Calculated properties

* Ru(0001) with one hcp-bound O atom per four top-layer Ru atoms (2×2 periodicity), surface O atom (bonded to 3 Ru, and to Mg of the adsorbate; 0.1 Å above the adsorbate-free surface's top heavy atom) beside intact adsorbed MgCp2, coverage 0.99 per nm²: r2SCAN ΔSCF on r2SCAN+rVV10 geometries (remark: its lab check passed, but had no case like this; partly dissociated, with a bond stretched by over 18%) oxygen 1s electron binding energy below the Fermi level after calibration against a single experimental peak 530.41 eV